When the Hf–Hf complex (Hf_Y–Hf_Y) in cubic Y2O3 (Ia-3) (charge -1, spin 1/2, on the Y site with 6 O at a mean 2.28 Å and the Y site with 6 O at a mean 2.28 Å, about C1 symmetry, nucleus: Y with 6 O at 2.27 to 2.39 Å, with the most spin) is calculated with HSE06 (remark: hardly checked against measurements for such a metal; the orbital term is left out, and may be large; the isotropic part lacks core polarization), the smallest-magnitude principal component of A(⁸⁹Y) is -31.8 MHz, the ⁸⁹Y HFC principal value (middle in magnitude) is -32.8 MHz and the ⁸⁹Y hyperfine A-tensor eigenvalue of largest magnitude is -43.7 MHz.